We ran r2SCAN-D4//ωB97X-D3(BJ) on the ionizing collision of an electron with a free MoFCl molecule producing MoCl + F⁺ + 2e (remark: not checked against measurements) and found that its thermochemical threshold energy at 0 K is 22.65 eV.
When the [Ta(C7H5O2)(OH)4(H2O)] species in an aqueous medium (octahedral, singlet, ligand bound by 1 carboxyl O; ligand, in any protonation state: benzoate) is calculated with ωB97M-V/SMD//B3LYP-D4 with 12 explicit outer waters, the total intrinsic atomic orbital charge on the outer waters is 0.13 e.
We ran ωB97M-V//ωB97X-D3(BJ) on gaseous ZrCp⁻ (anion of: (cyclopentadienyl)zirconium) (remark: spin-contaminated) and found that its ground-state spin multiplicity is 3.
When non-defect O atom near the interface of a-InGaZn4O7 with an a-HfO2 overlayer (1.0 Å into the amorphous HfO2 from interface 1, total charge +1, reaction: O-H → H on another O, sought towards the channel's middle) is calculated with HSE06 + transition-state theory with a kT/h prefactor (remark: one path at one site in one model; not checked against measurements), the log10 of the zero-point-corrected forward rate per second (at 125 °C) is 10.9, the log10 of the zero-point-corrected forward rate per second (at 400 °C) is 12.0, the log10 of the zero-point-corrected reverse rate per second (at 125 °C) is 9.9 and the log10 of the zero-point-corrected reverse rate per second (at 400 °C) is 11.4.
When a Si dangling bond (backed by two N and one O) with added Cl near the interface of Si4O5N2 on Si(001) (in the amorphous Si4O5N2, 4.1 Å away from interface 1) is calculated with hybrid DFT (HSE06) (remark: one site in one model; the site was built around H, so may be tight; a lower structure may be missing; not checked against measurements), the binding energy (positive if bound) relative to a free Cl atom (charge 0 before and after) is 2.37 eV, the binding energy (positive if bound) relative to a free Cl atom (Fermi level at the VBM of Si) is 2.37 eV, the binding energy (positive if bound) relative to a free Cl atom (Fermi level at mid-gap of Si) is 2.37 eV and the binding energy (positive if bound) relative to a free Cl atom (Fermi level at the CBM of Si) is 2.37 eV.
When oxygen vacancy near the a-SiO2/a-InGaZnO4 interface (1.6 Å into the amorphous SiO2 from interface 1, total charge +1, reaction: H in the O vacancy → the vacancy + H on a nearby anion) is calculated with HSE06 + transition-state theory with a kT/h prefactor (remark: one path at one site in one model; may include a change elsewhere in the stack; not checked against measurements), the log10 of the zero-point-corrected forward rate per second (at 125 °C) is -12.1, the log10 of the zero-point-corrected forward rate per second (at 400 °C) is -1.6, the log10 of the zero-point-corrected reverse rate per second (at 125 °C) is -14.6 and the log10 of the zero-point-corrected reverse rate per second (at 400 °C) is -3.1.
We ran HSE06 on r2SCAN geometries on an O atom (neighbours In at 2.03 Å (which has 5 O), In at 2.08 Å (6 O), In at 2.13 Å (6 O); H at 2.20 Å; 2.2 Å from the defect) at interstitial H (charge 0; as H on metal; nearest metals In at 2.0 Å, In at 2.1 Å, Zn at 3.1 Å, In at 3.2 Å and In at 3.5 Å) in a-In-Zn-O (cation ratio In:Zn = 5:1) (remark: a learned potential made the glass; the structure isn't a minimum in HSE06; this form is never the stable one in HSE06) and found that its net s spin on the atom (in its PAW sphere) is 0.007 electrons and its net p spin on the atom (in its PAW sphere) is 0.178 electrons.
We ran r2SCAN+rVV10 on the reaction SnCl2(g) + H* → SnHCl2* (insertion in a surface bond) at a surface Si atom on H-covered Si(001)-2×1 (2.36 nm² cell) and found that its zero-point correction to the activation barrier (from the adsorbed state) is -0.05 eV, its zero-point correction to the transition-state energy (relative to the separated reactants) is -0.05 eV, its zero-point correction to the adsorption energy before reaction is 0.00 eV and its zero-point correction to the reaction energy (from the separated reactants to the product) is 0.01 eV.
When P42/nmc-phase HfO2 whose cation sites are 9.38% Pb and whose O sites are 4.69% vacant, the vacancies compensating the dopant (zero external stress, random alloy modelled by one Hf29Pb3O61 SQS) is calculated with DFT (PBEsol) (remark: not checked against measurements; the tetragonal cell is distorted, and is tetragonal only on average), the mean optical permittivity is 5.33.
When the reaction O2* → 2 O* on Si-terminated NbSi2(10-12) is calculated with rev-vdW-DF2 (remark: not checked against measurements; the surface itself rearranges), the reaction energy (each species adsorbed separately) is -5.13 eV.
When [Au(H2O)2]⁺(aq) + CH4N2S(aq) ⇌ [Au(CH4N2S)(H2O)]⁺(aq) + H2O (ligand, in any protonation state: thiourea) is calculated with DLPNO-CCSD(T)/CBS//B3LYP-D4 plus ωB97M-V/SMD solvation with no outer waters (remark: the same calculation in ωB97M-V/SMD missed its lab check; the method's mean absolute error on like measurements is 9.5 log units), the log10 of the binding constant at 25 °C is 19.3.
When the reaction Hf(NMe2)4 → Hf(NMe2)3* + NMe2* (Hf(NMe2)4 = tetrakis(dimethylamido)hafnium) at a full inhibitor layer of ethanol (bound by EtOH → C2H5O* + ½ H2; 4.7 per nm²) on clean (111) surface of copper (lateral cell area: 1.48 nm²) is calculated with optB88-vdW//r2SCAN+rVV10 (remark: not checked against measurements; a product has no bond to the surface, and might desorb; includes a rearrangement of the surface; the inhibitors move aside, over an unknown barrier), the reaction energy (from the separated reactants to the adsorbed products) is -1.06 eV.
When the etch step (*O)3Si(CH3) + H2O(g) → (*O)3Si(OH) + CH4(g) (H2O replacing CH3) on a-SiO2 with 4.1 Si-CH3 groups/nm² (initial d(Si-O) = 1.61, 1.64, 1.66 Å and d(Si-C) = 1.84 Å at the reacting Si, 1.84 Å bond broken, cell area 1.45 nm²) is calculated with rev-vdW-DF2//r2SCAN+rVV10 (remark: not checked against measurements; one patch of a glass that a learned potential made; one site of one small amorphous model), the adsorption energy before reaction (negative if bound) is -0.38 eV.
We ran r2SCAN+rVV10 on tetragonal P42/nmc HfO2 with Ce substituting 25% of the cations (zero external stress, random alloy modelled by one Hf24Ce8O64 SQS) (remark: this method missed its lab check; the tetragonal cell is distorted, and is tetragonal only on average; the cell is held, and may deform if free; linear only in small fields; functionals disagree widely) and found that its mean static permittivity (at fixed strain) is 62.8, its lowest principal static permittivity (at fixed strain) is 23.2, its middle principal static permittivity (at fixed strain) is 75.4 and its highest principal static permittivity (at fixed strain) is 89.8.
When the reaction O-H* + Hf(NMe2)4 → O-Hf(NMe2)3* + HNMe2 (Hf(NMe2)4 = tetrakis(dimethylamido)hafnium) at a full inhibitor layer of butanethiol (bound by BuSH + OH* → C4H9S* + H2O; 3.1 per nm²), less one molecule per cell, on amorphous Ta2O5 surface with an OH density of 4.7 nm⁻² (1.27 nm² surface unit cell, gas-phase pressure of 10 Pa) is calculated with transition-state theory on HSE06-D3(BJ)//r2SCAN+rVV10 (remark: not checked against measurements; an upper limit; one patch of a glass that a learned potential made; the slab has a lower form; with estimated vibrations), the log10 of the reaction probability per collision (250 °C) is 0.0.
We ran r2SCAN+rVV10 on the reaction Sn(CH3)3* + F* + Al(CH3)3(g) → Sn(CH3)4* + AlF(CH3)2(g) at a top Sn atom (originally bonded to 5 O and 1 F) on fluorinated rutile SnO2(110), with 9.3 F per nm² (1.29 nm² cell) (remark: not checked against measurements; a state may be metastable; sensitive to the slab's thickness; the last uptake includes an O atom's return to its site) and found that its reaction energy of the ligand's uptake is 0.58 eV.
When a neutral Mn atom interacting with a neutral Sn atom in vacuum (lowest-lying state found, classical elastic scattering, repulsive part of the interaction, vs. relative kinetic energy) is calculated with scalar-relativistic PBE0 (remark: not checked against measurements), the momentum-transfer cross section (at 100 eV) is 4.53 Å², the momentum-transfer cross section (at 300 eV) is 2.76 Å², the momentum-transfer cross section (at 1000 eV) is 1.45 Å² and the momentum-transfer cross section (at 3000 eV) is 0.769 Å².
We ran transition-state theory on RPBE//r2SCAN+rVV10 on the reaction B (adatom) + Si (top layer) → B (top layer) + Si (adatom) (an adatom's exchange into the top layer) on clean Si0.75Ge0.25(001)-(2×1) strained to Si (−1.0%) (2.36 nm² slab cell) (remark: not checked against measurements; one random arrangement of the alloy) and found that its log10 of the rate constant of crossing the barrier in s⁻¹ (400 °C) is 6.8, its log10 of the rate constant of crossing the barrier in s⁻¹ (600 °C) is 8.3, its log10 of the rate constant of crossing the barrier in s⁻¹ (800 °C) is 9.2 and its log10 of the rate constant of crossing the barrier in s⁻¹ (1000 °C) is 9.8.
We ran scalar-relativistic ωB97M-V on a neutral Al atom interacting with a neutral Ir atom in vacuum (lowest state identified, atoms colliding head-on, vs. initial relative kinetic energy) (remark: not checked against measurements) and found that its distance of closest approach (at 300 eV) is 0.792 Å, its distance of closest approach (at 1000 eV) is 0.560 Å and its distance of closest approach (at 3000 eV) is 0.3905 Å.
We ran PBE0-D3(BJ) on the gas-phase reaction Cd(NEtMe)2 → CdH(NEtMe) + MeN=CHMe and found that its magnitude of the transition state's imaginary frequency is 835 cm-1, its C-H distance in the transition state (breaking bond) is 1.528 Å, its Cd-N distance in the transition state (breaking bond) is 2.281 Å and its Cd-H distance in the transition state (forming bond) is 1.876 Å.
When cleavage of SiH2CH2CHCH2* into CH2CHCH2* and SiH2* on IrSi(011) terminated by Si (axis convention b < a < c) is calculated with harmonic transition-state theory on rev-vdW-DF2 (remark: this method missed its lab check on barriers), the log10 of the forward rate constant in s⁻¹ (200 °C) is 6.4, the log10 of the forward rate constant in s⁻¹ (300 °C) is 7.8, the log10 of the forward rate constant in s⁻¹ (400 °C) is 8.8 and the log10 of the backward rate constant in s⁻¹ (300 °C, per site at unit coverages) is 6.4.
When the H_i-C_Al associate in corundum (alumina) (C1-symmetric defect with net charge +2) is calculated with RPBE at r2SCAN's lattice (remark: may depend on the cell's size and k-points), the bond length H-O (at the defect) is 1.023 Å, the distance H···O (to the nearest acceptor that the defect's H faces) is 1.586 Å and the mean distance from C to 3 O neighbours (for the defect's C) is 1.296 Å.
We ran B2GP-PLYP-D3(BJ)//ωB97X-D3(BJ) on the gas-phase dissociative ionization e⁻ + InH(NMe3) → In(NMe3)⁺ + H + 2 e⁻ (remark: not checked against measurements) and found that its thermochemical threshold energy at 0 K is 7.16 eV.
We ran LAK on r2SCAN geometries on a Zn atom (bonded to 4 O; 3.71 Å from the defect) at an O vacancy holding one H (charge -1; as H on metal; the missing O was bonded to 3 In and 1 Ga; nearest metals Ga at 1.7 Å, In at 2.4 Å, In at 2.6 Å, In at 2.9 Å and In at 3.4 Å) in amorphous phase of In-Ga-Zn-O with 3:1:1 cation stoichiometry (remark: such values missed their lab check; a learned potential made the glass; it may ionize in a larger cell; metals trap two of the electrons, and in HSE06 such forms are almost never as stable as charge +1; includes a lasting rearrangement of the glass) and found that its quadrupole coupling C_Q of ⁶⁷Zn is -26.9 MHz.
When rhodium aluminide (space group Pm-3m) (ideal stoichiometry) is calculated with PBEsol + transition-state theory with r2SCAN vibrations (remark: the same calculation in r2SCAN missed its lab check on diffusion in compounds; a lower path may exist), the Arrhenius activation energy at 300 °C of the net-transport (not tracer) diffusivity of Rh is 4.00 eV, the log10 of the net-transport (not tracer) diffusivity of Rh in cm²/s at 100 °C is -56.2, the log10 of the net-transport (not tracer) diffusivity of Rh in cm²/s at 300 °C is -37.4 and the log10 of the net-transport (not tracer) diffusivity of Rh in cm²/s at 400 °C is -32.1.
When Hf0.5Zr0.5O2 (Pbcn, SG 60) with scandium at 6.25% of cation sites, charge neutrality being kept by oxygen vacancies at 1.56% of oxygen sites (-2% biaxial strain relative to the polar phase's (001) plane, lowest-energy orientation for this phase, one Hf15Zr15Sc2O63 SQS cell) is calculated with r2SCAN+rVV10 (remark: not checked against measurements), the energy relative to the polar Pca21 film is 72.3 meV per formula unit.
When Si_O in cubic dysprosium oxide is calculated with DD-RSH-CAM (remark: the host's gap may be too wide; 4f levels left out), the transition level above valence band (+5/+4) is 3.37 eV, the transition level below conduction band (+5/+4) is 3.37 eV, the transition level above valence band (+4/+3) is 4.09 eV, the transition level below conduction band (+4/+3) is 2.64 eV, the transition level above valence band (0/-2) is 5.81 eV and the transition level below conduction band (0/-2) is 0.92 eV.
We ran B3LYP-D4/C-PCM with no outer waters on the aqueous species Zr(C6H6O7)(H2O)5²⁺ (square antiprismatic, singlet, ligand bound by 1 alcohol O and 2 carboxyl O, protonated at carboxyl O ×2; ligand, in any protonation state: citrate) and found that its bond length from Zr to the ligand's alcohol O is 2.010 Å, its shortest bond length from Zr to the ligand's carboxyl O is 2.143 Å, its longest bond length from Zr to the ligand's carboxyl O is 2.321 Å, its shortest bond length from Zr to water is 2.236 Å and its longest bond length from Zr to water is 2.304 Å.
When the sublimation 1/2 Hf2(C6H15NSi)2(NMe2)4(s) → HfC10H27N3Si(g) (C6H15NSi has SMILES CC(C)(C)[Si](C)(C)[N-2]) (crystal of discrete molecules packed in P21/c, 2 f.u. in the primitive cell) is calculated with r2SCAN-D4//rev-vdW-DF2 (remark: the same calculation in rev-vdW-DF2 missed its lab check on differences between like compounds), the static sublimation energy (no vibrations) is 347.4 kJ/mol and the sublimation enthalpy at 298 K (estimated as the static energy minus 2RT) is 342.5 kJ/mol.
When Rh(C2H4)F5 adsorbed on the Rh (111) facet is calculated with rev-vdW-DF2 (remark: this method missed its lab check; some starts fell apart, so it may be short-lived), the formation energy (against Rh(s), CH4(g), HF(g) and H2(g)) is 3.45 eV.
When the adsorbed-state conversion of Ti(NH2)Br3 into Ti(HBr)(NH)Br2 on (100)-oriented TiN with nitrogen/titanium surface termination is calculated with optB88-vdW//rev-vdW-DF2 (remark: the same calculation in rev-vdW-DF2 missed its lab check), the activation barrier from the adsorbed reactant is 2.89 eV.
When the reaction in which H2O2 oxidises the Ge–Ge bond of the germanium model fragment GeH(GeH3)F-GeH3 in an aqueous medium (1 M etchant, +3 explicit H2O, multi-step oxidation) is calculated with ωB97M-V/SMD//B3LYP-D4 (remark: this method missed its lab check; the change with temperature is unreliable; ωB97M-V's barriers for Ge and SiGe are far above those from measured etch rates), the Gibbs energy barrier at 80 °C (largest rise from the reactants or any minimum reached first) is 143.0 kJ/mol and the log10 of the Eyring rate per bond in s⁻¹ (80 °C, 1 mol/L of etchant) is -8.3.